Q: What does HSE06 hybrid DFT give for orthorhombic Ag2CdGeSe2Te2 (space group Fmm2, no. 42)?
A: The calculated minimum vertical band gap is 0.437 eV.

Task: estimate the HSE06 hybrid DFT result for the (10-11) surface of CaSnO3 (space group R-3) (9.1 Å film).
Answer: calculated minimum vertical band gap 3.819 eV